Crystal	Symmetry	Functional	Result
Sr4MnSnO8	P4/mmm	HSE06	calculated band gap 1.91 eV
SrBi2ScO6	R3, no. 146	r2SCAN	saturation magnetization 0.075 T; P(E_F) 34 %
V12IrPt3	Pmmm, no. 47	r2SCAN	worst-axis ρ_0λ 17.3 ×10⁻¹⁶ Ω m²
Mn4Pd3Au8	P4/mmm, no. 123	r2SCAN	plasma frequency ω_p 5.36 eV; root mean square (RMS) electron velocity on the Fermi surface 7.73 ×10⁵ m/s; bulk resistivity × electron mean free path 15.0 ×10⁻¹⁶ Ω m²; lowest Drude plasma frequency 5.23 eV; plasma frequency along the direction where it is highest 5.42 eV; resistivity–mean free path product along the best axis 13.9 ×10⁻¹⁶ Ω m²
MnSnTe2	R-3m, no. 166	r²SCAN+rVV10	PDOS(E_F) of manganese 3d orbitals per eV per atom of Mn 0.012; PDOS(E_F) of tin 5s orbitals per eV per atom of Sn 0.007; PDOS(E_F) of tin 5p orbitals per eV per atom of Sn 0.070; PDOS(E_F) of tellurium 5s orbitals per eV per atom of Te 0.003; PDOS(E_F) of tellurium 5p orbitals per eV per atom of Te 0.012
PtGeAs	P21/c	r2SCAN	As quadrupolar coupling magnitude 44.6 MHz; highest pure quadrupole resonance frequency of arsenic 24.1 MHz
NiPd2	C2/m, no. 12	r2SCAN	B_0 174 GPa
Cs2CrCl4F2	C2/m, no. 12	r²SCAN+U+rVV10	F 2p electron count per atom (filled states) 5.5; occupied F 2p band center relative to the valence band maximum -3.50 eV
KCd2Cl5	Cmcm, no. 63	r²SCAN+rVV10	shortest Cd–Cl bond length 2.56 Å; shortest K–Cl bond length 3.16 Å
Sc2MnNi3	P63/mmc, no. 194	r2SCAN	saturation magnetization 0.49 T; P(E_F) -20 %
CsRbAs2P	Fmmm	r²SCAN+rVV10	Cs-site V_zz 6.32 ×10²¹ V/m²; Cs quadrupolar asymmetry parameter η_Q 0.30; Cs quadrupolar coupling magnitude 0.524 MHz; highest pure quadrupole resonance frequency of cesium 0.111 MHz; Rb-site V_zz 3.53 ×10²¹ V/m²; Rb quadrupolar asymmetry parameter η_Q 0.14
Li4CrGeO6	C2	r²SCAN+U	m_e* 8.00 m₀
LiPt2CdH	P4/mmm, no. 123	r2SCAN	volume-normalized absorption cross section of a small nanosphere in water (400–700 nm) 21 μm²/μm³; volume-normalized absorption cross section of a small nanosphere in water (700–1350 nm) 9.0 μm²/μm³
La2Rh6P	Fm-3m, no. 225	r2SCAN	avg. Bader charge (La) 1.47 e; avg. Bader charge (Rh) -0.48 e; avg. Bader charge (P) -0.04 e
LaIrGa2Al4	P4/mmm, no. 123	r2SCAN	worst-axis ρ_0λ 22.9 ×10⁻¹⁶ Ω m²
RaFe2I8	P-1, no. 2	r²SCAN+U+rVV10	avg. Bader charge (Ra) 1.56 e; avg. Bader charge (Fe) 1.15 e; avg. Bader charge (I) -0.48 e
germanium(II) selenide	R3m, no. 160	r2SCAN	Ge 4s electron count per atom (filled states) 1.9; occupied Ge 4s band center relative to the valence band maximum -7.27 eV; Ge 4p electron count per atom (filled states) 2.0; Se 4p electron count per atom (filled states) 4.3; occupied Se 4p band center relative to the valence band maximum -3.59 eV
ordered Ag2Te0.5S0.5	Imma, no. 74	r2SCAN	PDOS(E_F) of silver 4d orbitals per eV per atom of Ag 0.004; PDOS(E_F) of tellurium 5s orbitals per eV per atom of Te 0.001; PDOS(E_F) of tellurium 5p orbitals per eV per atom of Te 0.029; PDOS(E_F) of sulfur 3p orbitals per eV per atom of S 0.023
NaTmBr4	P2/m	r²SCAN+rVV10	m_h* (∥ a) 1.4 m₀; m_h* along b 1.6 m₀; hole effective mass perpendicular to the ab plane 6.6 m₀
PtAg2Ga8	C2/m, no. 12	r2SCAN	DOS at E_F 0.28 per eV per atom
TlGdS2	R-3m	r²SCAN+rVV10	electron density-of-states effective mass 3.2 m₀; N_C (300 K) 1.4e+20 cm⁻³; splitting between the lowest CB and the next like-spin CB 0.03 eV; effective hole mass 0.40 m₀; hole density-of-states effective mass 0.44 m₀; effective valence band density of states (300 K) 7.3e+18 cm⁻³
LaFeGe3	I4mm	r2SCAN	La-site V_zz 0.60 ×10²¹ V/m²; La quadrupolar asymmetry parameter η_Q 0.00; La quadrupolar coupling magnitude 3.01 MHz; highest pure quadrupole resonance frequency of lanthanum 0.645 MHz; Fe-site V_zz 0.76 ×10²¹ V/m²; Fe quadrupolar asymmetry parameter η_Q 0.00
Cs2KWF6	R-3m, no. 166	r²SCAN+U shifted to the HSE06 gap	refractive index extrapolated to infinite wavelength 1.54; optical dielectric constant 2.38; index of refraction at 589 nm 1.56; birefringence Δn at long wavelengths 0.001; Δn(589 nm) 0.001; direct-transition absorption onset at α = 1 × 10⁴ cm⁻¹ 4.84 eV
Ti2NbGe	P4/mmm, no. 123	r2SCAN	CIELAB lightness L* 80; a* (CIELAB colour) -1; b* value 4; chroma C* 4
YRu2Ga3	Cmcm, no. 63	r2SCAN	ε_2^inter(0.5 eV) 79; ε_2^inter(0.75 eV) 45; ε_2^inter(1 eV) 32; ε_2^inter(1.25 eV) 27; ε_2^inter(1.5 eV) 21; ε_2^inter(2 eV) 16
CaRu2C2	I4/mmm, no. 139	r2SCAN	formation energy per atom 0.08 eV/atom
Rh6In2Sn3B2	P-62m	r2SCAN	calculated E_g (with SOC) 0.00 eV
CuAg2In2	C2/c, no. 15	r2SCAN	reflectivity at 450 nm 78 %; reflectivity at 550 nm 80 %; reflectivity at 633 nm 80 %; reflectivity at 650 nm 80 %
La3RhO6	R-3, no. 148	r2SCAN	VB1–VB2 splitting 0.00 eV
GeAsSe	Pnna, no. 52	r²SCAN+rVV10	Ge 4s electron count per atom (filled states) 1.3; occupied Ge 4s band center relative to the valence band maximum -8.87 eV; Ge 4p electron count per atom (filled states) 2.4; As 4s electron count per atom (filled states) 1.7; occupied As 4s band center relative to the valence band maximum -9.92 eV; As 4p electron count per atom (filled states) 3.3
Ca3Cr3N5	P-1, no. 2	r2SCAN	Cr 3d electron count per atom (filled states) 4.6; mean energy of the filled chromium 3d states measured from the Fermi level -3.03 eV; N 2p electron count per atom (filled states) 4.4; mean energy of the filled nitrogen 2p states measured from the Fermi level -4.53 eV
NaNi4(CO3)3(OH)3·3H2O	P63	r²SCAN+U+rVV10	electron density-of-states effective mass 34 m₀; N_C (300 K) 4.9e+21 cm⁻³; splitting between the lowest CB and the next like-spin CB 0.00 eV; effective hole mass 13 m₀; hole density-of-states effective mass 15 m₀; effective valence band density of states (300 K) 1.4e+21 cm⁻³